Simulation summary

- Al(C2H5)3Cl(ads) → Al(C2H5)2Cl(ads) + C2H5(ads) on NiAl(100) with Al termination: rev-vdW-DF2 (remark: this method puts whole depositions too far uphill) ΔE_rxn (species adsorbed separately) -0.91 eV
- hydroxylated monoclinic HfO2(-111), with 2.3 terminal OH and 2.3 bridging OH per nm², reaction O-SiH2(NHtBu)* + H2O → O-SiH2(OH)* + tBuNH2 (co-reactant's ligand exchange; following O-H* + SiH2(NHtBu)2 → O-SiH2(NHtBu)* + tBuNH2; the grafted Si is bonded to two O of the surface), 1.31 nm² cell: HSE06-D3(BJ)//r2SCAN+rVV10 (remark: not checked against measurements; other bonds change too) reaction energy after desorption of the gaseous product, relative to the separated reactants -0.02 eV, E(adsorbed products) − E(separated reactants), before desorption -0.93 eV, desorption energy of the gas-phase product 0.91 eV
- Si0.5Ge0.5(100) (2×1) reconstruction with one F on each atom of the dimers, etch step (*Ge)(*Si)(*SiF)GeF + F(g) → (*Ge)(*Si)GeF2 + *SiF• (F• breaking the Ge-Si dimer bond, from the Ge side), at a site where one Ge atom starts bonded to F at 1.74, Si at 2.40, Si at 2.47, Ge at 2.44 Å, 1.22 nm² cell: HSE06-D3(BJ)//r2SCAN+rVV10 (remark: not checked against measurements; one random arrangement of the alloy) energy change from the separated reactants to the product -3.05 eV
- surface step Rh(CH2CHCH2)3* + O* → Rh(CH2CHCH2)2(CH2CHCH)* + OH* on the (111) face of rhodium: RPBE//rev-vdW-DF2 (remark: this method puts whole depositions too far uphill) ΔE_rxn (species adsorbed separately) -1.08 eV
- CH2NH2* → CH2* + NH2* step on the Ni/Si-terminated NiSi(010) slab (bulk axes ordered b < a < c): optB88-vdW//rev-vdW-DF2 (remark: not checked against measurements) ΔE_rxn (species adsorbed separately) -0.47 eV
- reaction Al(iPr-amd)* → Al* + iPr-amd* on Al-terminated Ni2Al3(10-11), iPr-amd: N,N'-diisopropylacetamidinate: RPBE//rev-vdW-DF2 (remark: this method puts whole depositions too far uphill) ΔE_rxn (species adsorbed separately) -1.14 eV
- the reaction Ru(tmm)(CO)2* → Ru(tmm)(CO)* + CO* on Al/Ru-terminated RuAl(110), tmm: trimethylenemethane: r2SCAN+rVV10//rev-vdW-DF2 (remark: this method puts whole depositions too far uphill; the slab's lower magnetic state isn't used) ΔE_rxn (species adsorbed separately) -0.11 eV
- reaction Ti(CH3)2(Cp)* → Ti(CH3)(Cp)* + CH3* on Si-terminated TiSi(210) (axes b < c < a): rev-vdW-DF2 (remark: this method puts whole depositions too far uphill) ΔE_rxn (species adsorbed separately) -0.21 eV
- surface reaction CHCC* → CH* + C2* on θ-phase CuAl2(101) (Al/Cu termination): optB88-vdW//rev-vdW-DF2 (remark: not checked against measurements; the surface itself rearranges) ΔE_rxn (species adsorbed separately) 0.87 eV
- ZnO(0001) (wurtzite, hydroxylated, 5.6 bridging OH per nm²), reaction O-H* + O-ZnMe* → (O)2Zn* + CH4 (later ligand exchange; following O-H* + ZnMe2 → O-ZnMe* + CH4; the grafted Zn is bonded to one O and one OH of the surface), periodic cell with a 1.08 nm² cross section: r2SCAN+rVV10 (remark: not checked against measurements; may be largely strain; the polar slab has an unscreened field) ΔE_rxn (to separated products) 1.02 eV, energy of reaction to the adsorbed products, without desorption 0.82 eV, E_des of the gas-phase product 0.20 eV
- reaction Mo(CH2CHCH2)Cp(CO)2* + O* → Mo(CH2CCH2)Cp(CO)2* + OH* on Mo(111): r2SCAN+rVV10//rev-vdW-DF2 (remark: this method puts whole depositions too far uphill) ΔE_rxn (species adsorbed separately) 0.15 eV
- amorphous HfSiO4, reaction Hf-O + H2S → Hf-SH + H-O of one molecule with one Hf-O bond, at one 2.09 Å bond picked for a low transition state, with the attacked Hf bonded to 6 O, and the leaving O to 3 Hf at angles of 97° and 151° to the bond: r2SCAN+rVV10 (remark: this method missed its lab check on reaction energies; a learned potential made the glass; other bonds change too; the search is unsure in glasses with a metal; the attacked bond doesn't fully break) overall reaction energy from the free gas molecule and guest-free glass to the product (negative if downhill) -0.38 eV
- reaction Rh(PF3)* → Rh* + PF3* on Al/Rh-terminated RhAl(110) precovered with 11.9 Al per nm², simulation cell of 1.01 nm² in the surface plane: r2SCAN+rVV10//rev-vdW-DF2 (remark: this method puts whole depositions too far uphill) ΔE_rxn (species adsorbed separately) 0.50 eV
- step SiIOH* → OH* + SiI* on the tetragonal polymorph of MoSi2, (110) facet, Mo/Si-terminated: optB88-vdW//rev-vdW-DF2 (remark: not checked against measurements) ΔE_rxn (species adsorbed separately) 0.16 eV
- amorphous phase of AlN, reaction Al-N + CH3OH → Al-OCH3 + H-N of one molecule with one Al-N bond, at one 1.9 Å bond picked for a low transition state, with the attacked Al bonded to 4 N, and the leaving N to 5 Al at angles of 85°, 96°, 104° and 133° to the bond: rev-vdW-DF2 on r2SCAN+rVV10 geometries (remark: the same calculation in r2SCAN+rVV10 missed its lab check on reaction energies; a learned potential made the glass; other bonds change too; the search is unsure in glasses with a metal; the attacked bond doesn't fully break) overall reaction energy from the free gas molecule and guest-free glass to the product (negative if downhill) 2.68 eV
- CH3OH* → CH2OH* + H*, Ir(111), 2.5 Me-amd nm⁻² precoverage, 1.61 nm² cell, Me-amd: N,N'-dimethylacetamidinate: optB88-vdW//rev-vdW-DF2 (remark: not checked against measurements) ΔE_rxn (species adsorbed separately) 0.06 eV